Simulation summary

DFT (r2SCAN) predicts that O-site S in HfZrO4 (HZO) (P21) (ordered alloy, lattice site 2a, coordination shell Zr ×2, Hf ×1, O ×1 at avg. 2.21 Å) has a shortest S–O bond length, q = +6 of 1.56 Å and a displacement of S from the lattice site in charge state +6 of 1.41 Å.